DFT results

In experiments on Xe (fcc, Fm-3m) at ambient pressure, the band gap is 9.3 eV.
Q: What does DSH give for Xe (#225) (under an applied pressure of 4 GPa)?
A: The computed band gap is 9.17 eV.

Task: estimate the vdW-DF3-opt2 result for MoSn3S7Te (#156).
Answer: computed band gap 0.00 eV

Task: estimate the SG4 result for Hf2TiPd2Ni2P4 (#6) (under an applied pressure of 8 GPa).
Answer: computed band gap 0.00 eV

Q: What does r²SCAN give for Pb4SSe3 (#65)?
A: The computed band gap is 0.61 eV.

Q: What does HSE06 give for In5P3Sb2 (#44) (biaxially strained by +1.5% in the (001) plane)?
A: The computed band gap is 0.27 eV.

Task: estimate the HSE06 result for YLuN2 (#164) (biaxially strained by -1.2% in the (0001) plane).
Answer: computed band gap 0.93 eV

Task: estimate the HSE06 result for InGa3As3Sb (#156) (lattice parameters set to InGa3P3Sb values).
Answer: computed band gap 0.45 eV

Q: What does HSE06 give for Ag2Co8Ni (#12) (lattice parameters set to Rh2Co8Ni values)?
A: The computed band gap is 0.00 eV.

Task: estimate the HISS result for RhMn3Ag2 (Amm2) (remark: not the ground state).
Answer: computed band gap 0.00 eV

Task: estimate the PBEsol result for NbW5Mo (Fmm2) (+2% biaxial strain in the (010) plane).
Answer: computed band gap 0.00 eV

Q: What does rSCAN give for LiCa2AgCl6 (#146) (under biaxial strain of +2% in the (0001) plane, other dimensions fixed)?
A: The computed band gap is 4.19 eV.

Measurements on TiB2 (phase not stated) find a band gap of 0 eV (a metal, no gap).
Task: estimate the HSE06 result for TiB2 (#166).
Answer: computed band gap 0.00 eV

Q: What does r2SCAN+rVV10 give for Co2HfSi2 (#139) (+2% [110] uniaxial strain)?
A: The computed band gap is 0.00 eV.

Q: What does HSE06 give for LaAuZn2Si (#44) (+2.4% [100] uniaxial strain)?
A: The computed band gap is 0.00 eV.

Q: What does HSE06 give for NaAlSiSe4 (#82) (lattice parameters set to NaAlSiS4 values)?
A: The computed band gap is 4.11 eV.

Q: What does r2SCAN+rVV10 give for Sr4Ni3Sb (Pmm2)?
A: The computed band gap is 0.00 eV.